Computed values

Crystal	Case	Functional	Average interatomic distance in the bonds that stretch [Å]
α-cristobalite SiO2(101) with 4.9 single silanols per nm²	band of the Si-O stretch of OH bonded to Si (mixed with the bend of OH bonded to Si; motion of the slab's own bonds; the lower in wavenumber of 2 such; 3 modes per cell) at the reacting site before the step Sn-O-H* + HfCl4 → Sn-O-HfCl3* + HCl (earlier: SnCl4 binds at O-H and loses Cl as HCl, then H2O replaces the grafted group's Cl with OH, releasing HCl (three times)), 1.6 nm² cell	rev-vdW-DF2	1.639